{"compound": "NiPd2S2", "space_group": "Ibam", "method": "DFT-r2SCAN", "interband ε2 at 3 eV": 8.7, "interband ε2 at 5 eV": 4.5}